Calculated properties

With DFT-LDA, we obtain for polar orthorhombic (Pca21) HfO2 with Mg on 3.12% of the cation sites and compensating vacancies on 1.56% of the O sites ((111) film at 0% biaxial strain, one quasi-random Hf31MgO63 cell) (remark: not checked against measurements) a calculated band gap (counting any defect levels) of 3.73 eV.
With HSE06 on r2SCAN+rVV10 geometries, we obtain for HfO<sub>2</sub>:Si (Pca2₁, Si on 6.25% of cation sites) ((111) film at -1% biaxial strain, one quasi-random Hf30Si2O64 cell) (remark: not checked against measurements) a calculated band gap (counting any defect levels) of 6.01 eV.
Calculations on layered hexagonal phase of AlN with a gadolinium cation fraction of 8.33%, constrained to stay flat (clamped to the wurtzite phase's (0001) plane at -1% biaxial strain, one quasi-random Al44Gd4N48 cell) with r2SCAN+rVV10 (remark: the same calculation in HSE06 missed its lab check; 4f levels left out) yield a calculated band gap (counting any defect levels) of 2.97 eV.
With HSE06 on r2SCAN+rVV10 geometries, we obtain for polar orthorhombic (Pca21) ZrO2 with Ti on 6.25% of the cation sites (clamped to the polar phase's (001) plane at +3% biaxial strain, in its own lowest orientation, one quasi-random Zr30Ti2O64 cell) (remark: not checked against measurements) a calculated band gap (counting any defect levels) of 4.84 eV.
Calculations on polar orthorhombic (Pca21) ZrO<sub>2</sub> with Sr on 3.12% of the cation sites and compensating vacancies on 1.56% of the O sites ((001) film at 0% biaxial strain, one quasi-random Zr31SrO63 cell, uniform polarization reversal through the tetragonal structure) with HSE06 on r2SCAN+rVV10 geometries yield a calculated band gap (at the transition state) of 5.33 eV.
With HSE06 on r2SCAN+rVV10 geometries, we obtain for hexagonal wurtzite Ga<sub>0.75</sub>Sc<sub>0.25</sub>N with compensating cation and N vacancies at sublattice site fractions of 2.08% and 2.08% respectively (stress-free, one quasi-random Ga35Sc12N47 cell, uniform polarization reversal through the layered hexagonal structure) a calculated band gap (at the transition state) of 1.71 eV.
Calculations on a 4-layer stack of MoSi2N4 in AbBcBbA BcCaCcB CaAbAaC AbBcBbA stacking (sites lettered from the bottom, anions in capitals) with HSE06 on r2SCAN+rVV10 geometries (remark: not checked against measurements) yield a calculated band gap of 1.99 eV.
Calculations on monoclinic P21/c ZrO<sub>2</sub> with 9.38% cation-site Co doping and 4.69% of O sites vacant for charge compensation (stress-free, one quasi-random Zr29Co3O61 cell) with HSE (remark: not checked against measurements) yield a calculated band gap (counting any defect levels) of 4.24 eV.